Calculated properties

Calculations on random substitution of tungsten by titanium in WC (tungsten monocarbide) (P-6m2) (2.9 per 100 lattice sites, or 6% of the W sites) with DFT-PBEsol yield a typical Ti–Ti nearest-neighbor distance of 5.17 Å, a typical separation of Ti from its nearest W neighbour of 2.80 Å, a typical separation of Ti from its nearest C neighbour of 2.20 Å, a typical W–W nearest-neighbor distance of 2.82 Å, a typical separation of W from its nearest C neighbour of 2.17 Å and a typical C–C nearest-neighbor distance of 2.81 Å.